Within DFT-PBE, a neutral C interstitial in Hf4SiCN2 in C2/m (24-atom cell) is found to have a DOS within ~0.4 eV of EF of 0.299 states/eV per atom.

Within DFT (r2SCAN), neutral Sb_Bi in Bi3Y4Sb in Pm-3m (32 atoms/cell) is found to have an average outward displacement of the defect's nearest neighbors of -0.027 Å and a maximum atomic displacement in the host lattice of 0.027 Å.